compound	system	functional	remark	result
I-transfer step from adsorbed CH3CH2I to the Mo(110) surface, CH3CH2I* → C2H5* + I*	-	harmonic transition-state theory on r2SCAN+rVV10//rev-vdW-DF2	the same calculation in rev-vdW-DF2 missed its lab check on barriers	log10 of the forward rate constant in s⁻¹ at 200 °C 10.9; log10 of the forward rate constant in s⁻¹ at 300 °C 11.3; log10 of the forward rate constant in s⁻¹ at 400 °C 11.6; log10 of the reverse rate coefficient in s⁻¹ per surface site at 300 °C, for unit coverages of the reacting species -8.3; log10 of the reaction probability per gas-surface collision at 300 °C 0.0
the reaction Ru(EtCp)2* + O* → Ru(EtCp)* + cyclo[C(CH2CH3)(O)CHCHCHCH]* on Ru(0001) precovered with 5.0 O per nm²	1.59 nm² cell	harmonic transition-state theory on RPBE//rev-vdW-DF2	DFT didn't follow the whole path; may be too fast, as any rise to the separated fragments isn't counted	log10 of the forward rate constant in site⁻¹ s⁻¹ at 200 °C and unit coverages -13.3; log10 of the forward rate constant in site⁻¹ s⁻¹ at 300 °C and unit coverages -8.8; log10 of the forward rate constant in site⁻¹ s⁻¹ at 400 °C and unit coverages -5.7
reaction Ir(EtCp)(chd)* → Ir(chd)* + (EtCp)* on Ir(111) precovered with 1.2 (EtCp) per nm²	1.61 nm² cell, chd: 1,3-cyclohexadiene	harmonic transition-state theory on RPBE//rev-vdW-DF2	DFT didn't follow the whole path; the saddle is mainly another motion than the bond's breaking; may be too fast, as any rise to the separated fragments isn't counted; the reactant is unbound in this method, so this means little	log10 of the forward rate constant in s⁻¹ at 200 °C -3.1; log10 of the forward rate constant in s⁻¹ at 300 °C -0.5; log10 of the forward rate constant in s⁻¹ at 400 °C 1.3
Cl-transfer step from adsorbed BCl2 to the Rh(111) surface, BCl2* → BCl* + Cl*	-	harmonic transition-state theory on r2SCAN+rVV10//rev-vdW-DF2	the same calculation in rev-vdW-DF2 missed its lab check on barriers; the slab's lower magnetic state isn't used	log10 of the forward rate constant in s⁻¹ at 200 °C 11.0; log10 of the forward rate constant in s⁻¹ at 300 °C 11.4; log10 of the forward rate constant in s⁻¹ at 400 °C 11.7; log10 of the reverse rate coefficient in s⁻¹ per surface site at 300 °C, for unit coverages of the reacting species 2.7